Simulation summary

a shorted capacitor of wurtzite AlN (0001) between O-ended IrO2(100) electrodes, 8 cation planes thick, rutile IrO2 strained to fit the film, single domain by TASK on r²SCAN+rVV10 geometries (remark: the same calculation in r2SCAN+rVV10 missed its lab check; an electrode reconstructed; an interface reacted; includes any change in the interface's bonding) → Φn(P away from electrode) − Φn(P toward electrode) 0.29 eV
Ta(110)/w-Al0.67Sc0.33N(0001)/Ta(110) capacitor in short circuit, 8 cation planes thick, ordered alloy with zigzag chains of the rarer cation, bcc Ta strained to fit the film, single domain by RPBE on r²SCAN+rVV10 geometries (remark: the same calculation in r2SCAN+rVV10 missed its lab check; the electrode is strained by up to 5.2%; an interface reacted; includes any change in the interface's bonding) → Φn(P away from electrode) − Φn(P toward electrode) -0.08 eV
wurtzite-phase Al0.67Sc0.33N (0001) layer between two grounded Hf (0001) contacts, 8 cation layers thick, ordered alloy with zigzag minority-cation chains, hcp Hf strained to match the film, single domain by LDA on r²SCAN+rVV10 geometries (remark: the same calculation in r2SCAN+rVV10 missed its lab check; an interface reacted; a band edge is near the Fermi level in r2SCAN+rVV10, so carriers may spill into the film; includes any change in the interface's bonding) → Φn(P away from electrode) − Φn(P toward electrode) -0.66 eV
short-circuited RuAl(001)/wz-Al0.67Sc0.33N(0001)/RuAl(001) heterostructure with each electrode terminated by its Al plane, RuAl of CsCl structure type constrained to the film's in-plane cell, ordered alloy 8 cationic layers thick with minority cations along zigzag chains, one domain, sharp interfaces by RPBE on r²SCAN+rVV10 geometries (remark: the same calculation in r2SCAN+rVV10 missed its lab check; the electrode is strained by up to 5.5%; includes any change in the interface's bonding) → Φn(P away from electrode) − Φn(P toward electrode) -0.05 eV